DFT results

According to r²SCAN+rVV10, CsAlS2 (C2/c) has a magnetization M of 0.00 μ_B/atom.

According to r2SCAN, Ta2TcRu (Fm-3m) has a crystal density of 14.75 g/cm3, an energy of cohesion of 7.59 eV/atom and a D(E_F) of 0.68 per eV per atom.

According to PBEsol, fergusonite LuNbO4 (C2/c) has a cell volume per atom of 11.7 Å³ per atom.

According to r²SCAN+U, Cs3Co2Fe3O10 (P21212) has a ΔH_f of -1.50 eV/atom.

At the r²SCAN+rVV10 level, BaH2BO3(OH) (P21) shows an energy of cohesion of 5.05 eV/atom.

According to r2SCAN, BaAgO2 (Cmcm) has a magnetization M of 0.00 μ_B/atom.

According to GW (G₀W₀@r²SCAN), LiSnN (P6_3mc) (start: r²SCAN) has a theoretical energy band gap of 1.74 eV.

According to r2SCAN, MnFe2SiN4 (C2) has a crystal density of 4.84 g/cm3, a signed distance to the hull of all other phases (positive above) of 16 meV atom⁻¹ and an energy of cohesion of 5.12 eV/atom.

At the r2SCAN level, Cs2NiGeBr6 (R3m) shows a largest atomic magnetic moment of 1.55 Bohr magnetons, a magnetization of 0.00 T and a ferromagnetic stabilization energy relative to the lowest competing magnetic order of -3 meV per magnetic atom.

At the r2SCAN level, LuPtIn (Pnma) shows a theoretical energy band gap of 0.00 eV.

At the r2SCAN level, BaPbWO5 (C2/m) shows a shear modulus of 16.9 GPa and a Young's modulus of 45 GPa.

According to r2SCAN, KMnGe (P4/nmm) has a crystal density of 3.51 g/cm3, an energy of cohesion of 2.84 eV/atom and a D(E_F) of 0.281 per eV per atom.

According to DD-r²SCANH with spin-orbit coupling, NaTl2BiF6 (Fm-3m) has a theoretical energy band gap of 6.32 eV.

At the r2SCAN level, GdMoO3 (Pnma) shows a ΔH_f of -2.76 eV/atom.

At the r2SCAN level, Sr3V4O12 (P4/mmm) (remark: the magnetic order is undecided) shows a magnetization M of 0.08 μ_B/atom.

At the PBEsol level, Ni6GaSe2 (I4mm) shows a ΔH_f of -0.31 eV/atom.